Computed values

We ran r²SCAN on a molybdenum mononitride(0001) slab in P6$_3$/mmc, No. 194 (half a plane of N termination above Mo) and found that its work function φ is 5.98 eV. In experiments on MoN (phase not stated), the work function is 5.33 eV (capacitor top electrode material).
We ran r²SCAN on an As$_3$Ga$_4$N(111) slab in P-43m, No. 215 (3 Ga termination above As$_3$N) and found that its work function φ is 4.01 eV.
We ran r²SCAN on a CaSn$_3$(100) slab in Pm-3m, No. 221 (half a plane of Sn termination above CaSn) and found that its work function φ is 4.29 eV.
When a Cr$_4$InMgSe$_8$(110) slab in F-43m, No. 216 (2 Se termination above Cr) is calculated with r²SCAN, the work function φ is 5.22 eV.
We ran r²SCAN on an AgBa$_2$In$_4$Pd$_3$(100) slab in P-4m2, No. 115 (BaPd$_2$In$_2$ termination above BaPdAgIn$_2$) and found that its work function φ is 3.42 eV.
When the (100) surface of MnSn2 in I4/mcm (ending in 0.75 Sn (out of Sn) over Sn) is calculated with r²SCAN, the work function φ is 4.17 eV.
We ran r²SCAN on a Co$_4$MgTb(100) slab in F-43m, No. 216 (2 Co termination above Tb) and found that its work function φ is 3.92 eV.
We ran r²SCAN on the (001) surface of CaAl4 in I4/mmm (ending in half a plane of Ca over Al) and found that its work function φ is 3.61 eV.
We ran r²SCAN on an OSe$_2$VY(100) slab in C2/m, No. 12 (Se termination above Se and 2 V) and found that its work function φ is 5.25 eV.
We ran r²SCAN on an AlSiY(010) slab in Cmcm, No. 63 (Y termination above Si) and found that its work function φ is 2.34 eV.
We ran r²SCAN on a MgOSc$_3$(110) slab in Pm-3m, No. 221 (ScMgO termination above 2 Sc) and found that its work function φ is 3.09 eV.
We ran r²SCAN on the (001) surface of SrIr2GaSi in P4/nmm (ending in half a plane of Sr over Si) and found that its work function φ is 1.71 eV.
When a Ge$_3$La$_5$(0001) slab in P6$_3$/mcm, No. 193 (La$_3$Ge$_3$ termination above 2 La) is calculated with r²SCAN, the work function φ is 3.05 eV.
We ran r²SCAN on the (110) surface of MnPd4 in I4/m (ending in half a plane of Pd over Pd, Pd and Pd) and found that its work function φ is 4.74 eV.
We ran r²SCAN on an Al$_9$Co$_2$Eu(0001) slab in P6/mmm, No. 191 (6 Al termination above EuCo$_2$Al$_3$) and found that its work function φ is 4.55 eV.
We ran r²SCAN on an Al$_3$Hf$_2$Pt(10-11) slab in R-3m, No. 166 (Hf termination above Al) and found that its work function φ is 3.84 eV.